Simulation summary

| Formula | Space group | Method | Result |
|---|---|---|---|
| orthorhombic KMgN2H3 | #62 | r2SCAN | electric field gradient Vzz at K -2.06 ×10²¹ V/m²; K quadrupolar asymmetry parameter ηQ 0.84; K quadrupolar coupling magnitude 3.01 MHz; highest nuclear quadrupole resonance frequency of potassium 1.67 MHz; electric field gradient Vzz at Mg 1.27 ×10²¹ V/m²; Mg quadrupolar asymmetry parameter ηQ 0.46 |
| hexagonal In2PdHf6 | #189 | r2SCAN | (ρλ)_max (worst transport axis) 59.3 ×10⁻¹⁶ Ω m² |
| cubic FeCeBa2O6 | #225 | r2SCAN+U | DOS at EF 0.22 per eV per atom |
| Heusler Ru2TiSn | Fm-3m | r2SCAN + SOC | spin-orbit splitting energy Δ0 of the valence band 0.003 eV; spin-orbit-induced spin splitting in the valence band 0.00 meV; valence-band spin-splitting coefficient α 0.00 eV Å; conduction-band spin splitting Δc 0.00 meV; k-linear conduction-band spin-splitting coefficient 0.00 eV Å |
| monoclinic Sn2AuIrLa | #11 | r2SCAN | imaginary part of the interband dielectric function at 3 eV 10; imaginary part of the interband dielectric function at 5 eV 7.4 |
| monoclinic CrRb2O3 | #15 | r2SCAN+U | electron DOS effective mass 7.6 m_e; 300 K effective density of conduction-band states NC 5.3e+20 per cm³; energy separation to the next conduction band of the same spin 0.05 eV; separation between the spin-up and spin-down conduction band minima 0.79 eV; hole mass 20 m_e; density of states effective mass of holes 8.2 m_e |
| tetragonal Sr5Sb3O | #140 | r2SCAN+rVV10 | enthalpy of formation -1.67 eV per atom |
| tetragonal NiCoBaP2 | #119 | r2SCAN | Bader volume averaged over Ba sites 24.9 Å3; Bader volume averaged over Co sites 12.0 Å3; Bader volume averaged over Ni sites 12.2 Å3; Bader volume averaged over P sites 20.8 Å3 |